Compound	Symmetry	Theory	Plasma frequency ω_p [eV]	Fermi-surface rms average of v_F [×10⁵ m/s]	Interconnect figure of merit ρλ [×10⁻¹⁶ Ω m²]	Plasma frequency along the direction where it is lowest [eV]	Drude plasma energy (maximum over directions) [eV]	Resistivity scaling figure of merit ρλ for the best axis [×10⁻¹⁶ Ω m²]
Mn2HfTaO8	Cmmm, no. 65	r2SCAN+U	2.24	3.83	37.8	0.35	3.81	13.1
Y2Ni15Ir2	R-3m, no. 166	DFT (r2SCAN)	3.10	2.28	14.7	2.95	3.38	12.7
SrAg5In	I-4m2, no. 119	DFT (r2SCAN)	4.76	7.00	16.9	4.48	4.90	16.2
TiCuSi2	I4/mmm, no. 139	DFT (r2SCAN)	4.01	4.95	16.0	3.01	4.42	13.8
VCr2B2	P4/mbm, no. 127	DFT (r2SCAN)	4.33	3.35	9.54	4.15	4.41	9.26
LiTi3S6	P-3m1, no. 164	r2SCAN+rVV10	2.37	3.30	29.7	0.55	2.88	20.2
ZrTi2Ni3PdAs4	Pm, no. 6	DFT (r2SCAN)	1.10	1.98	86.6	0.90	1.26	70.5
Ti6AuGa5	Immm, no. 71	DFT (r2SCAN)	2.19	2.64	29.8	1.98	2.37	26.2